Simulation summary

## gas-phase dissociation Hguan → guan + H, parent molecule: N,N'-diisopropyl-N'',N''-dimethylguanidine, guan: the neutral radical of the N,N'-diisopropyl-2-dimethylamidoguanidinato ligand
B2GP-PLYP-D3(BJ)//ωB97X-D3(BJ) results
remark: not checked against measurements
bond dissociation energy at 0 K: 4.15 eV

## Al,Si-codoped polar orthorhombic (Pca2_1) Hf₀.₅Zr₀.₅O₂ with Al on 6.25% and Si on 3.12% of the cation sites and compensating vacancies on 1.56% of the O sites, stress-free, one quasi-random Zr15Hf14Al2SiO63 cell, uniform polarization reversal with oxygen crossing the cation planes, through Pbcm
r2SCAN results
remark: not checked against measurements; the polar phase is strongly distorted
switching barrier: 165.2 meV per formula unit
energy of the reversed state relative to the start, with the dopants left in place: 7.9 meV per formula unit
spontaneous polarization (half the charge switched along c): 83.3 μC/cm²

## gas-phase reaction Ni(acnac)2 → Ni(acnac) + acnac, acnac: 4-methylamino-3-penten-2-onato
a collision-limit estimate on ωB97M-V//PBE0-D3(BJ) results
remark: not checked against measurements; a ground state's spin is unsure
log10 of an upper bound on the high-pressure rate constant in s⁻¹ (200 °C): -19.1
log10 of an upper bound on the high-pressure rate constant in s⁻¹ (300 °C): -12.2
log10 of an upper bound on the high-pressure rate constant in s⁻¹ (400 °C): -7.3

## Ag_Rh in the outermost atomic layer of Rh(111)
rev-vdW-DF2 results
height of Ag above the clean surface's top atoms: 0.36 Å
displacement of Ag from the lattice site: 0.36 Å
distance from Ag to the nearest Rh: 2.76 Å
Bader charge of Ag: 0.00 e
largest displacement of a host atom: 0.05 Å

## amorphous InGaZnO_x (In/Ga/Zn molar ratio 2/1/1), Zn atom (bonded to 4 O at 1.92 to 2.11 Å), defect-free, quenched sample 7
r2SCAN results
remark: such values missed their lab check; a learned potential made the glass
quadrupole coupling C_Q of ⁶⁷Zn: 22.3 MHz
field-gradient asymmetry η: 0.83

## dried non-crystalline SiO₂ with strained, surface-exposed Si and free OH at an areal density of 1.4 nm⁻², Ru atom (bonded to H and 10 C) of intact adsorbed (2,4-dimethylpentadienyl)(ethylcyclopentadienyl)ruthenium, coverage 0.69 per nm²
PBEsol ΔSCF on r2SCAN+rVV10 geometries results
remark: its lab check passed, but had no case like this; one small patch, and a learned potential made the glass; the surface is metastable, as it has a lower form; its calibration, in a metal, may not carry over; less sure for a transition metal in a compound
core-level Ru 3d5/2 binding energy (from the vacuum level of the adsorbate-free surface, calibrated to one measured line): 287.41 eV

## gaseous GeMe2Br2, name: dibromodimethylgermane
ωB97X-D3(BJ) results
Hirshfeld charge on the Ge atom: 0.38 e
Hirshfeld charge on each methyl ligand: -0.04 e
Hirshfeld charge on each Br atom: -0.15 e

## an isolated pair of neutral Be and Tc atoms, lowest electronic state found, relative to the separate atoms
scalar-relativistic r2SCAN results
remark: not checked against measurements
interaction energy (0.35 Å apart): 1028.2 eV
interaction energy (0.4 Å apart): 723.3 eV
interaction energy (0.45 Å apart): 520.8 eV
interaction energy (0.5 Å apart): 383.9 eV
interaction energy (0.6 Å apart): 221.1 eV

## gallium nitride (GaN), B-F pair (B_Ga–F_N), in its lowest form at each charge
r2SCAN results
remark: not checked against measurements
relaxation volume (charge +2, Fermi level at the valence band top): -3.7 Å³
relaxation volume (charge +2, Fermi level at the conduction band bottom): 7.7 Å³
slope of the formation energy with tensile biaxial strain in the (001) plane (charge +2, Fermi level at the valence band top): -42 meV/%
slope of the formation energy with tensile strain under uniaxial stress along [100] (charge +2, Fermi level at the valence band top, minimum over orientations): -50 meV/%
slope of the formation energy with tensile strain under uniaxial stress along [100] (charge +2, Fermi level at the valence band top, maximum over orientations): 58 meV/%

## niobium arsenide (NbAs) (space group I4₁md), free-standing (112) slab, 1.13 nm thick,, 10 atomic layers, unlike faces with the top one Nb-terminated
r2SCAN results
remark: magnetic here, unlike the bulk, perhaps spuriously
relaxed interlayer spacing (layers 1 and 2 from the top, negative as they have swapped): -0.073 Å
relaxed interlayer spacing (layers 2 and 3 from the top): 2.056 Å
relaxed interlayer spacing (layers 3 and 4 from the top): 0.501 Å

## single I-for-Ti substitution 1.3 Å under the Al-terminated (110) face of γ-phase TiAl, Miller indices refer to the four-atom cell, I relaxes away from the lattice site
rev-vdW-DF2 results
remark: this method missed its lab check on pure metals; metastable, as the impurity lies lower away from the site
substitution energy (I taken from gaseous HI minus ½ H2, Ti returned to solid Ti): 0.51 eV
segregation energy (from the like site 4.2 Å deep, negative if this site is favored): -2.13 eV

## reaction of the F⁻ anion with the silicon nitride model compound Si(OH)₃-NHSi(OH)₃ to break the Si–N bond under aqueous conditions, 3 further explicit waters, etchant at 1 mol/L, associative path
r2SCAN-D4/SMD//B3LYP-D4 results
remark: this method missed its lab check
Gibbs energy of the product complex relative to the separated reactants (25 °C): -33.3 kJ/mol

## gaseous NbF5(C2H4), name: (ethylene)pentafluoroniobium
ωB97X-D3(BJ) results
zero-point energy: 1.788 eV

## amorphous Si₃N₄ surface with 4.3 NH₂ nm⁻² and 4.3 NH nm⁻², full inhibitor layer of hexanethiol (bound by HexSH → C6H13S* + H*, opening a bond of the surface), 1.16 nm² cell, 2.6 molecules per nm²
optB88-vdW//r2SCAN+rVV10 results
remark: r2SCAN+rVV10 missed its lab check on layers' densities and losses; one patch of a glass that a learned potential made; sensitive to the site; the slab has a lower form; this layer may not form
mean reaction energy per molecule: -1.26 eV
reaction energy of putting back the most weakly held molecule: -0.84 eV

## hydroxylated (0001) surface of hexagonal La₂O₃ with 10.0 OH groups per nm², S atom (in CH3O3S; bonded to 3 O and C) of the adsorbed product of the step OH* + MeSO3H → O3SMe* + H2O, coverage 0.83 per nm²
r2SCAN ΔSCF on r2SCAN+rVV10 geometries results
remark: not checked against measurements; one of several forms of this termination; the surface is metastable, as it has a lower form; the product may have lower forms; a little less sure, as it converged slowly
core-level S 2p3/2 binding-energy shift (relative to S bonded to 3 O and C in gaseous MeSO3H): -2.30 eV
final-state (screening) part of the S 2p3/2 shift (relative to S bonded to 3 O and C in gaseous MeSO3H): -1.39 eV

## pristine Ir(111), butanethiol adsorbed, 1.02 nm² cell
transition-state theory on r2SCAN+rVV10 results
Arrhenius activation energy of molecular desorption (250 °C): 1.88 eV
log10 of the prefactor of molecular desorption in s⁻¹ (250 °C): 18.1
log10 of the rate constant of molecular desorption in s⁻¹ (150 °C): -4.3
log10 of the rate constant of molecular desorption in s⁻¹ (250 °C): 0.0
log10 of the rate constant of molecular desorption in s⁻¹ (350 °C): 2.9
log10 of the rate constant of molecular desorption in s⁻¹ (450 °C): 5.0